Calculated properties

We ran r²SCAN on Br₅ClCsPdRb (Imm2) (remark: doubtful) and found that its hole mass (harmonic mean over directions) is 1.194 m_e.

When HfSe₆Zr₂ (C2/m) (+1.6% axial strain in the [100] direction) is calculated with PBE+D3(BJ), the longest distance from Hf to its first shell of neighbours is 2.677 Å and the mean transverse strain is -0.278 %.

When Sn4SSeTe2 (Pm) is calculated with r²SCAN, the volume is 30.5 Å³ per atom.

When ordered Ge₀.₅Si₀.₅O₂ (C2) (uniaxial [001] strain of +4.5%, laterally clamped) is calculated with GGA-PBEsol, the energy relative to the unstrained cell is 3.359 meV/atom and the uniaxial stress, positive in tension is 1.836 GPa.

When ordered Ta₀.₇₅Nb₀.₂₅C (C2/m) (uniaxial [010] strain of +1.6%, laterally clamped) is calculated with DFT-LDA, the density of states within about 0.2 eV of the Fermi level is 0.349 states/eV per atom.

When AuInO₃ (C2/c) (-3% biaxial strain in (010), no Poisson relaxation) is calculated with PET-MAD-S 1.6 (machine-learned potential), the energy relative to the unstrained cell is 19.29 meV/atom and the mean in-plane stress, positive in tension is -8.312 GPa.

When AlN ([0001]–[11-20] shear strain: +2.4%) is calculated with HSE06@PBE, the theoretical smallest direct gap is 5.592 eV. In the lab, unstrained AlN (hexagonal, P63mc) shows a band gap of 6.0 eV.

When Na6O2BrI (P4/mmm) (-0.5% biaxial strain in the (100) plane) is calculated with PBE+D4, the hole mass (harmonic mean over directions) is 1.363 m_e.